Calculated properties

r2SCAN+rVV10 gives a Ge adatom on Mo(110) a shortest distance to an Mo atom at the most stable adsorption site of 2.50 Å, a vertical adatom height in the most favourable adsorption site, referenced to the clean surface's outermost atom of 1.88 Å, a net Bader charge at the lowest-energy adsorption site of -0.43 e and an absolute Hirshfeld spin moment of the adatom at its most stable site of 0.00 μ_B.